First-principles data

Bi3AuO6 (space group P2/m)
functional: DFT-HSE06
computed least direct gap: 2.42 eV
computed band gap with spin-orbit coupling: 2.38 eV
computed least direct gap with spin-orbit coupling: 2.41 eV

C15H13FN2O3 (space group P-1)
functional: DFT-HSE06
computed least direct gap: 4.01 eV
computed band gap with spin-orbit coupling: 3.96 eV